First-principles data

HSO₃⁻ anion in water, singlet, protonated at O; ligand, in any protonation state: sulfite by B3LYP-D4/C-PCM with no outer waters → O-H bond length of the most positive H 0.974 Å, zero-point energy 53.7 kJ/mol
bare cubic TaN(100), distorted, surface Ta atom (bonded to 5 N, and to F of the adsorbate; 0.6 Å below the adsorbate-free surface's top heavy atom; one of 4 alike) beside intact adsorbed MoF6, coverage 0.65 per nm² by RPBE ΔSCF on r2SCAN+rVV10 geometries (remark: its lab check passed, but had no case like this; the thin slab distorts; the surface is metastable, as it has a lower form; the slab is probably too thin, so it may be 0.4 eV off; at best metastable, as a reacted form is lower) → core-level Ta 4f7/2 binding-energy shift (relative to the substrate's own line) 0.06 eV
the reaction RuCl2(CO)3(g) + H2(g) → Ru(s) + 3 CO(g) + 2 HCl(g) by optB88-vdW//rev-vdW-DF2 (remark: this method missed its lab check, putting depositions too far uphill) → electronic reaction energy 2.29 eV, reaction free energy with each gas at 1 bar (200 °C) 0.13 eV, reaction free energy with each gas at 1 bar (300 °C) -0.29 eV, reaction free energy with each gas at 1 bar (400 °C) -0.69 eV
Al3Ni in Pnma, 0.2 at.% excess Ni by r2SCAN + dilute-defect thermodynamics (remark: this method missed its lab check on diffusion in compounds; a lower path may exist) → effective activation energy at 300 °C of diffusion by the Ni vacancy, formation plus migration (along c) 4.68 eV, effective activation energy at 300 °C of diffusion by the Al antisite-vacancy pair, formation plus migration (along c) 7.63 eV, effective activation energy at 300 °C of diffusion by the Ni antisite-vacancy pair, formation plus migration (along c) 2.28 eV
hafnium oxide (HfO₂) in Pca2₁, No. 29, C-on-O substitution complexed with a C-on-O substitution, most stable geometry for each charge state by HSE06 (remark: not checked against measurements) → relaxation volume (charge 0) 6.9 Å³, slope of the formation energy with tensile biaxial strain in the (001) plane (charge 0) -353 meV/%, slope of the formation energy with tensile strain under uniaxial stress along [100] (charge 0) -140 meV/%
Σ13 (510)[001] symmetric tilt grain boundary in θ-CuAl2 by r2SCAN (remark: not checked against measurements; a lower structure may exist) → work of separation 2.19 J/m²
reaction Mo(CH2CHCHCH2)3(g) + 16/3 O3(g) → Mo(s) + CH2CHCHCH2(g) + 8 CO2(g) + 6 H2(g) by r2SCAN+rVV10//rev-vdW-DF2 (remark: this method missed its lab check, putting depositions too far uphill) → electronic reaction energy -40.90 eV, reaction free energy with each gas at 1 bar (200 °C) -47.24 eV, reaction free energy with each gas at 1 bar (300 °C) -48.39 eV, reaction free energy with each gas at 1 bar (400 °C) -49.54 eV
SrPtSn in Pnma, r2SCAN structure, axes b < a < c by LAK → mean Fermi velocity 5.95 ×10⁵ m/s
transition state of the gas-phase protolysis Cu(acac)2 + N2H4 → Cu(NH2NH)(acac) + Hacac, doublet path; Hacac: acetylacetone (enol), acac: acetylacetonate by ωB97X-D3(BJ) → H-O distance (forming bond) 1.12 Å, H-O Mayer bond order (forming bond) 0.69
amorphous gallium zinc oxide with an atomic Ga:Zn ratio of 2:1, O atom (of a hydroxyl; neighbours Ga at 1.86 Å (which has 4 O), Zn at 1.93 Å (4 O); H at 1.001 Å; 1.0 Å from the defect) at interstitial H (charge +1; as a hydroxyl; nearest metals Zn at 2.3 Å, Ga at 2.4 Å, Zn at 2.6 Å, Zn at 2.8 Å and Ga at 3.1 Å) by HSE06 ΔSCF on r2SCAN geometries (remark: a learned potential made the glass; without the cell's charged background, about 0.2 eV higher per unit of positive charge) → core-level O 1s binding-energy shift (relative to its element's mean in the defect-free film) 1.03 eV
the gas-phase abstraction Ru(PhEt)(chd) + H → Ru(cyclo[CH2CHCHCHCHCH])(PhEt) + H2, PhEt: ethylbenzene, chd: 1,3-cyclohexadiene by r2SCAN-D4//ωB97X-D3(BJ) (remark: the same calculation in ωB97M-V missed its lab check on activation energies) → activation enthalpy at 298 K (from separated reactants, doublet path) -18.1 kJ/mol
molybdenum mononitride (MoN) in Pnma, No. 62, interstitial H atom, competing low-energy geometry, H–N coordination number 1, d(H–nearest ideal N site) = 1.08 Å by RPBE on rescaled r2SCAN geometries (remark: not checked against measurements) → relative energy (above r2SCAN's most stable site, which has H next to 3 Mo and 4 N; without zero-point energy) 0.32 eV